Computed values

compound	symmetry	theory	remark	formation energy [eV per atom]
Zr2VCN2	Imm2	DFT-PBEsol	-	-1.3
CuAg3Au4O8	Pm	DFT (LDA)	doubtful: it includes the strain energy of another functional's geometry	-0.2